Simulation summary

According to DFT-PBE, the (11-20) surface of CuPt-ordered Ga2AsSb (space group R3m) (6.2 Å film) has a valence band maximum below the vacuum level of 4.64 eV.